| Crystal | Symmetry | Theory | Average volume per atom [A^3/atom] |
|---|---|---|---|
| tetragonal CaLaCo₄B₄ | P4/mmm | DFT-r2SCAN | 12.8 |
| Sr2CaBi2Cu2O8 | I4/mmm | r²SCAN+rVV10 | 14.2 |
| hexagonal CaSiB | P6̄m2 | DFT-r2SCAN | 15.9 |
| triclinic Li₃NiAl₂O₆ | P1̄ | r²SCAN+U | 8.1 |
| CaAg2Ga3 | P6/mmm | DFT-r2SCAN | 19.1 |
| monoclinic SrCdP₄O₁₂ | P2₁/c | DFT-r2SCAN | 13.2 |
| ZrIn3 | I4/mmm | DFT-r2SCAN | 22.3 |
| tetragonal CaCo₂As₂ | P4/nmm | DFT-r2SCAN | 16.1 |
| monoclinic C₈H₃ClN₄S₄ | P2₁/c | r²SCAN+rVV10 | 13.7 |
| FeAsP | P2/m | DFT-r2SCAN | 13.8 |
| Sc12In3Al | P4/mmm | DFT-r2SCAN | 22.9 |
| monoclinic BaNi₂Ga₂ | P2₁/c | DFT-r2SCAN | 20.1 |